CdAs2 (space group I4122) was studied in DFT-HSE06, where its volume per atom equals 25 Å3/atom.
W$_{3}$IrPt$_{2}$ (space group P4/mmm) was studied in PET-OMat-S (machine-learned potential), where its elastic stiffness c44 equals 185.8 GPa, its Hill-averaged Poisson ratio equals 0.278, its v$_{L}$ (polycrystal) equals 4.935 km/s, its polycrystalline transverse sound velocity equals 2.737 km/s and its Debye characteristic temperature from elastic data equals 364.4 K.
Within DFT (LDA), ZrIr2 (space group Cmmm) is found to have an electronic DOS in a window of about ±0.2 eV centered on the Fermi energy of 0.594 states/eV per atom.
Within vdW-DF-cx, SnTiS$_{2}$Se$_{2}$ (space group P3m1) (remark: doubtful: it includes the strain energy of another functional's geometry) is found to have an E$_{f}$ of -0.9 eV per atom.
MoTa$_{2}$W$_{3}$ (space group P$\bar{3}$m1) was studied in DFT-PBEsol, where its volume per atom equals 16 Å3/atom.
Within PET-OMat-S (machine-learned potential), LaPrSc2Pt4Zn2 (space group C222, #21) is found to have a polycrystalline transverse sound velocity of 1.440 km/s and a Debye characteristic temperature from elastic data of 175.8 K.
Mg3ZnO4 (space group Pm-3m) (+2% biaxial strain in the (001) plane) was studied in DFT-PBEsol, where its minimum optical phonon frequency ω$_{min}$ at the Γ point (imaginary modes negative) equals 164.8 cm^-1, its isotropic average of the lattice thermal conductivity tensor at 300 K equals 15.65 W/(m K), its 300 K lattice thermal conductivity (LTC) transverse to the c axis equals 14.49 W/(m K), its lattice thermal conductivity κ$_{L}$ along c at 300 K equals 17.98 W/(m K) and its average κ$_{L}$ at 300 K (isotopically pure) equals 16.07 W/(m K).
Cs$_{2}$SrZn$_{2}$SeS$_{3}$ (space group Cm) was studied in GW (G0W0@r²SCAN), where its theoretical band gap E$_{g}$ equals 3.9 eV.
Cu$_{2}$GaIn$_{3}$ (space group P$\bar{4}$m2) was studied in r²SCAN+rVV10, where its volume per atom equals 19 Å3/atom.
InAl3P3Sb (space group P3m1) was studied in rVV10, where its E$_{f}$ equals -0.4 eV per atom.
PbSi$_{4}$O$_{9}$ (space group C2) was studied in DFT-PBEsol, where its Debye characteristic temperature from elastic data equals 569.6 K.
Al$_{2}$SiTe (space group I$\bar{4}$2d) ([001], [100] shear strain component = +2.25%) was studied in PET-OMat-S (machine-learned potential), where its energy relative to the unstrained structure equals 1.418 meV per atom and its shear stress equals 0.774 GPa.
Within SevenNet-l3i5 (machine-learned potential), Sr$_{2}$Sb$_{5}$As (space group Cm) is found to have a bulk modulus K of 31 GPa.
Sc4GeO8 (space group C2/m) was studied in DD-r²SCANH, where its theoretical E$_{g}$ (direct) equals 6.492 eV.
Within PET-OMat-S (machine-learned potential), ZnNi$_{2}$Ga (space group P4/mmm) (remark: without LO-TO splitting) is found to have an ω$_{max}$(Γ) of 254 cm^-1.
AlB2N3 (space group P3m1) (-1% biaxial strain in the (11-20) plane) was studied in PET-OMAD-S (machine-learned potential), where its volume per atom equals 7 Å3/atom.